With HISS, we obtain for Y2NiZn (space group Amm2) a theoretical energy band gap of 0.00 eV.

Calculations on thortveitite-type Mn2As2O7 with GGA-PBEsol (remark: not the ground state) yield an E_form of -1.32 eV per atom.